{"formula": "Ge1 Ir1 Si1 Ti1", "sg": "P4mm, No. 99", "xc": "r2SCAN+SOC", "density of states within about 0.2 eV of the Fermi level [states/eV per atom]": 0.528, "mean Fermi velocity [10⁵ m/s]": 3.790}
{"formula": "Cd1 Te1", "sg": "P63/mmc, No. 194", "xc": "MS0", "density of states within about 0.2 eV of the Fermi level [states/eV per atom]": 0.237, "mean Fermi velocity [10⁵ m/s]": 4.524}
{"formula": "Cu1 Ga1 Mg2 Sr1", "sg": "I4mm, No. 107", "xc": "r²SCAN", "density of states within about 0.2 eV of the Fermi level [states/eV per atom]": 0.659, "Drude plasma energy (mean over directions) [eV]": 5.680, "Drude plasma energy (in the basal plane) [eV]": 5.453, "Drude plasma energy (along c) [eV]": 6.109, "resistivity times mean free path, ρλ (mean over directions) [10⁻¹⁶ Ω m²]": 10.45, "resistivity times mean free path, ρλ (in the basal plane) [10⁻¹⁶ Ω m²]": 10.13}
{"formula": "Ga2 Pd1 Pt1 Ti2", "sg": "P-6m2, No. 187", "case": "under 16 GPa", "xc": "GGA-PBEsol", "density of states within about 0.2 eV of the Fermi level [states/eV per atom]": 0.561}
{"formula": "Co1 Ge2", "sg": "C2/m, No. 12", "xc": "r²SCAN", "density of states within about 0.2 eV of the Fermi level [states/eV per atom]": 0.459, "Drude plasma energy (mean over directions) [eV]": 3.803, "resistivity times mean free path, ρλ (mean over directions) [10⁻¹⁶ Ω m²]": 14.85, "energy relative to the I4/mcm structure [meV/atom]": -15.55}
{"formula": "Co2AlGe2", "sg": "P-3m1", "case": "-1% biaxial strain in the (0001) plane", "xc": "WC", "density of states within about 0.2 eV of the Fermi level [states/eV per atom]": 0.363}
{"formula": "NiAs-type ScTe", "xc": "AM05", "density of states within about 0.2 eV of the Fermi level [states/eV per atom]": 0.843}
{"formula": "NbWB", "sg": "Cmcm", "xc": "GGA-PBEsol", "density of states within about 0.2 eV of the Fermi level [states/eV per atom]": 0.321, "shear modulus (Hill average) [GPa]": 181.8, "Young's modulus (Hill average) [GPa]": 452.8, "resistivity times mean free path, ρλ (mean over directions) [10⁻¹⁶ Ω m²]": 15.46, "Poisson's ratio (Hill average)": 0.246, "longitudinal speed of sound in a polycrystal [km/s]": 6.561}
{"formula": "Zr2GaC MAX phase", "xc": "r²SCAN", "density of states within about 0.2 eV of the Fermi level [states/eV per atom]": 0.321}
{"formula": "ordered Nb0.5Ta0.5Mo2", "sg": "Cmmm, No. 65", "xc": "HISS", "density of states within about 0.2 eV of the Fermi level [states/eV per atom]": 0.330}
{"formula": "Au1 Sr2", "sg": "I4/mmm, No. 139", "xc": "DFT-LDA", "remark": "doubtful", "density of states within about 0.2 eV of the Fermi level [states/eV per atom]": 0.805}
{"formula": "Co3 N1 Pt1", "sg": "Pm-3m, No. 221", "case": "ε_biax = +2% in the (001) plane, all other strains zero", "xc": "GGA-PBEsol", "density of states within about 0.2 eV of the Fermi level [states/eV per atom]": 1.048, "spin polarisation near the Fermi level [%]": -69.87, "largest spin moment on one atom [μB]": 1.550, "energy relative to the unstrained cell [meV/atom]": 15.58, "mean in-plane stress, positive in tension [GPa]": 11.07}
{"formula": "ZrGaAl", "sg": "Pmma", "xc": "r2SCAN+SOC", "density of states within about 0.2 eV of the Fermi level [states/eV per atom]": 0.308}
{"formula": "Nb1 W1 Zr1", "sg": "Imma, No. 74", "case": "lattice fixed to that of NbVW", "xc": "vdW-DF2", "density of states within about 0.2 eV of the Fermi level [states/eV per atom]": 0.837}
{"formula": "Ag1 Au1 In2", "sg": "Amm2, No. 38", "xc": "GGA-PBEsol", "density of states within about 0.2 eV of the Fermi level [states/eV per atom]": 0.292, "shear modulus (Hill average) [GPa]": 22.47, "Young's modulus (Hill average) [GPa]": 61.65, "Drude plasma energy (mean over directions) [eV]": 7.568, "resistivity times mean free path, ρλ (mean over directions) [10⁻¹⁶ Ω m²]": 10.59, "Poisson's ratio (Hill average)": 0.372}
{"formula": "Cu2 La1 Mg1", "sg": "Fm-3m, No. 225", "case": "biaxially strained by +2.4% in the (111) plane", "xc": "HSE", "density of states within about 0.2 eV of the Fermi level [states/eV per atom]": 0.685, "mean Fermi velocity [10⁵ m/s]": 4.620, "mean in-plane stress, positive in tension [GPa]": 1.275}
{"formula": "S1 Sc2", "sg": "P-3m1, No. 164", "case": "+2.4% [1-100] uniaxial strain", "xc": "HSE", "density of states within about 0.2 eV of the Fermi level [states/eV per atom]": 0.802, "mean Fermi velocity [10⁵ m/s]": 2.865, "energy relative to the unstrained cell [meV/atom]": 2.689, "uniaxial stress, positive in tension [GPa]": 2.460}
{"formula": "Ta1 Ti1 Zn4", "sg": "Pmmm, No. 47", "case": "lattice fixed to that of ZrTiZn4", "xc": "SOGGA", "density of states within about 0.2 eV of the Fermi level [states/eV per atom]": 0.648}
{"formula": "Ge2 Nb1 Ta1 Ti2", "sg": "P-4m2, No. 115", "xc": "MS1", "density of states within about 0.2 eV of the Fermi level [states/eV per atom]": 0.534}
{"formula": "Cd1 Rh2 Zr3", "sg": "Fmmm, No. 69", "case": "lattice fixed to that of Rh2CdIn3", "xc": "GGA-PBEsol", "density of states within about 0.2 eV of the Fermi level [states/eV per atom]": 0.877}
{"formula": "V8Au", "sg": "I4/mmm", "case": "+1% biaxial strain in the (001) plane", "xc": "GGA-PBEsol", "density of states within about 0.2 eV of the Fermi level [states/eV per atom]": 1.001, "energy relative to the unstrained cell [meV/atom]": 2.362, "mean in-plane stress, positive in tension [GPa]": 2.904}
{"formula": "Ge1 P1 Sr1 Zn2", "sg": "I4mm, No. 107", "xc": "r²SCAN", "density of states within about 0.2 eV of the Fermi level [states/eV per atom]": 0.185, "Drude plasma energy (mean over directions) [eV]": 4.131, "Drude plasma energy (in the basal plane) [eV]": 5.010, "Drude plasma energy (along c) [eV]": 0.999, "resistivity times mean free path, ρλ (mean over directions) [10⁻¹⁶ Ω m²]": 27.29, "resistivity times mean free path, ρλ (in the basal plane) [10⁻¹⁶ Ω m²]": 18.90}
{"formula": "Rh3NiGa2", "sg": "P-3m1", "case": "+2.25% shear strain between [0001] and [11-20]", "xc": "vdW-DF-cx", "density of states within about 0.2 eV of the Fermi level [states/eV per atom]": 0.971, "spin polarisation near the Fermi level [%]": -27.09, "largest spin moment on one atom [μB]": 0.471}
{"formula": "Al1 Cu2", "sg": "P-3m1, No. 164", "xc": "PBEsol+D3", "density of states within about 0.2 eV of the Fermi level [states/eV per atom]": 0.217}
{"formula": "GaAl5", "sg": "P-6m2", "xc": "r2SCAN+SOC", "density of states within about 0.2 eV of the Fermi level [states/eV per atom]": 0.348}
{"formula": "Al1 Se1 Zr1", "sg": "P4/nmm, No. 129", "case": "lattice fixed to that of ZrGaSe", "xc": "GGA-PBEsol", "density of states within about 0.2 eV of the Fermi level [states/eV per atom]": 0.497}
{"formula": "Au1 Pd1 Zn1 Zr1", "sg": "F-43m, No. 216", "xc": "AM05", "density of states within about 0.2 eV of the Fermi level [states/eV per atom]": 0.611, "mean Fermi velocity [10⁵ m/s]": 5.034}
{"formula": "body-centered cubic V", "xc": "vdW-DF3-opt1", "density of states within about 0.2 eV of the Fermi level [states/eV per atom]": 1.758, "mean Fermi velocity [10⁵ m/s]": 4.045}
{"formula": "Au1 Ca1 Li1", "sg": "Imm2, No. 44", "case": "under 4.5 GPa", "xc": "r2SCAN+SOC", "density of states within about 0.2 eV of the Fermi level [states/eV per atom]": 0.437}
{"formula": "Al3 V1 Zr2", "sg": "R-3m, No. 166", "case": "+2.4% [0001] uniaxial strain", "xc": "r²SCAN", "density of states within about 0.2 eV of the Fermi level [states/eV per atom]": 0.728, "spin polarisation near the Fermi level [%]": 2.17, "largest spin moment on one atom [μB]": 1.476, "energy relative to the unstrained cell [meV/atom]": 6.320, "uniaxial stress, positive in tension [GPa]": 4.682}
{"formula": "In1 Lu1 Mg2 Y2", "sg": "P-3m1, No. 164", "case": "biaxially strained by -1.5% in the (0001) plane", "xc": "rev-vdW-DF2", "density of states within about 0.2 eV of the Fermi level [states/eV per atom]": 0.834}
{"formula": "L12 TiAl3", "sg": "Pm-3m, No. 221", "case": "+1.5% shear deformation between [110] and [001]", "xc": "r²SCAN", "density of states within about 0.2 eV of the Fermi level [states/eV per atom]": 0.552, "mean Fermi velocity [10⁵ m/s]": 5.397, "energy relative to the unstrained cell [meV/atom]": 0.970, "shear stress [GPa]": 1.334}